First-principles data

[r2SCAN+D3(BJ)-ATM] MgCd₇Se₆Te₂ [C2], neutral Li interstitial, 32-atom cell, from the pure elements (remark: doubtful: it includes the strain energy of another functional's geometry): E_f = -0.10 eV
[DFT-PBEsol] barium platinum gold phosphide Ba₆PtAu₂P [R3], neutral antisite Au on the P sublattice, 40-atom cell, from the pure elements: E_f = 0.47 eV
[SevenNet-0 (machine-learned potential)] intermetallic RhCoNi₄Al₆ [Pmm2], neutral antisite Co on the Al sublattice (next to 6 Al, 2 Co, 4 Ni and 2 Rh), 24-atom cell, from the pure elements: E_f = 1.28 eV
[MACE-MPA-0 (machine-learned potential)] intermetallic LaPdIn₄Ga₂ [P4/mmm], neutral H interstitial, 32-atom cell, from the pure elements (remark: doubtful: a label or description may not fit the structure that was computed): E_f = 0.31 eV